Computed values

When GdY3Cu2O8 (Amm2, No. 38) is calculated with r2SCAN meta-GGA, the max. atomic spin moment m_s is 6.908 Bohr magnetons.
When Ag7Cu (R-3m, No. 166) ((0001) plane strained biaxially by -3%) is calculated with PET-OMat-S (machine-learned potential), the volume per atom is 16.6 Å^3/atom.
We ran DFT (PBEsol) on Sc2TiInO6 (R3, No. 146) and found that its near-Fermi-level density of states (DOS, window half-width ≈ 0.2 eV) is 0.418 states/eV per atom, its spin polarization near the Fermi level is 65.87 % and its max. atomic spin moment m_s is 0.620 Bohr magnetons.
When Cd3Hg4SSe6 (Cm, No. 8) is calculated with r2SCAN meta-GGA (remark: doubtful: the gap is so narrow that the bands may be crossed or inverted), the calculated band gap is 0.03 eV.
We ran r2SCAN meta-GGA on Ca2Au2Cu3 (C2/m, No. 12) and found that its ΔH_f is -0.38 eV atom⁻¹.
When TiCu2Al (P63/mmc) (+1.5% biaxial strain in the (0001) plane) is calculated with HSEsol, the calculated band gap is 0.00 eV.
We ran r2SCAN meta-GGA on Ag2Cu3CoSn2 (Pm, No. 6) (at 8 GPa) and found that its maximum first-shell bond length around silver is 3.036 Å and its volumetric strain is -5.702 %.
We ran mBEEF on Ba2RuPbS6 (P4/mmm, No. 123) (at 3 GPa) and found that its calculated band gap is 0.00 eV.
We ran r2SCAN meta-GGA on TiVIr6 (P-6m2, No. 187) and found that its C33 is 644.4 GPa, its C44 is 152.9 GPa, its ν_VRH is 0.262, its longitudinal wave speed c_L in a polycrystal is 5.600 km/s, its polycrystalline transverse sound velocity is 3.182 km/s and its Debye temperature from elastic wave velocities is 436.6 K.
We ran PET-OMat-S (machine-learned potential) on MnFe3Pd3Ni (Pmm2, No. 25) (at 2 GPa) and found that its volume per atom is 12.8 Å^3/atom.
When SiI3At (Pmn21, No. 31) is calculated with rev-vdW-DF2, the volume per atom is 42.9 Å^3/atom.
Measurements on MgTiO3 (geikielite, rhombohedral, R-3) find a formation enthalpy of -1573 kJ/mol (298 K). When LiNbO3-type MgTiO3 (R3c, No. 161) is calculated with HSE06 hybrid DFT, the ΔH_f is -3.08 eV atom⁻¹.
We ran HSE06 hybrid DFT on HgIn4Sb4Te (R3m) (on the lattice of HgIn4As4Te) and found that its calculated band gap is 1.05 eV.
When VPSe (Immm) is calculated with DFT (PBEsol), the volume per atom is 14.8 Å^3/atom.
When TiLiAu (I4mm, No. 107) is calculated with SevenNet-0 (machine-learned potential) (remark: not the ground state; without LO-TO splitting), the highest Γ-point phonon frequency is 376 cm-1.
When VFe3 (I4/mmm, No. 139) is calculated with N12 (remark: doubtful), the ΔH_f is -0.01 eV atom⁻¹.
We ran rVV10 on Pb4Sb6S13 (P1, No. 1) (at 0.5 GPa) and found that its CBM effective mass is 0.41 m_e.
We ran SOGGA on In6Ag2Ga (P-3m1) and found that its volume per atom is 22.8 Å^3/atom.
We ran HSE06 hybrid DFT on Ca2Ti2SnO8 (C2/m, No. 12) ([001] axis strained uniaxially by -1.5%) and found that its calculated E_g (direct) is 4.918 eV, its directional harmonic mean hole mass ⟨1/m_h*⟩⁻¹ is 2.357 m_e, its strain energy per atom is 1.848 meV per atom and its axial stress under uniaxial loading (tensile positive) is -3.038 GPa.
We ran DFT (PBEsol) on HfTi2B4 (Immm, No. 71) and found that its volume per atom is 10.1 Å^3/atom.
We ran PET-OMat-S (machine-learned potential) on VMoSi (Pnma) and found that its bulk elastic modulus is 197 GPa.
When Y2IrNi3 (R-3m, No. 166) is calculated with DFT (PBEsol), the near-Fermi-level density of states (DOS, window half-width ≈ 0.2 eV) is 0.909 states/eV per atom.
We ran r2SCAN meta-GGA on CrS (P63/mmc, No. 194) (+2.4% biaxial (0001) strain at constant perpendicular cell length) and found that its net magnetic moment μ is 0.00 μB/atom.
When Sn5C4O (Immm, No. 71) is calculated with DFT (PBEsol), the volume per atom is 13.7 Å^3/atom.